DFT results

Compound	Symmetry	Theory	Remark	Formation enthalpy [eV atom⁻¹]
Sr2Ir2GaSn	P4mm	PET-OMAD-S (machine-learned potential)	-	-0.48
BaYTe2	R-3m	LDA	-	-1.62
Ta4Nb2Mo5W	I4/mmm	r2SCAN+SOC	doubtful: it includes the strain energy of another functional's geometry	-0.16
TiTe2Se	P21/m	rVV10	-	-0.57
TiV4Mo3	P4/mmm	PET-OMat-S (machine-learned potential)	-	-0.07
Zr2InAs	R3m	AM05	-	-0.69
CuHg2GaTe3S	Cm	vdW-DF-cx	doubtful: it includes the strain energy of another functional's geometry	-0.18
Ta2NbSi6	C222	TPSS	-	-0.57